[LAK on r2SCAN geometries] low-density a-InGaZnO4 model with ρ = 5.24 g·cm⁻³, O atom (bonded to 1 In, 1 Ga and 1 Zn; 2.64 Å from the defect) at an O vacancy holding one H (charge -1; as H on metal; the missing O was bonded to 2 In, 1 Ga and 1 Zn; nearest metals Zn at 1.8 Å, Ga at 1.9 Å, In at 2.0 Å, In at 2.6 Å and In at 3.8 Å) (remark: such values missed their lab check; a learned potential made the glass; it may ionize in a larger cell; metals trap two of the electrons, and in HSE06 such forms are almost never as stable as charge +1): electric quadrupole coupling constant C_Q of the O-17 nucleus = 4.90 MHz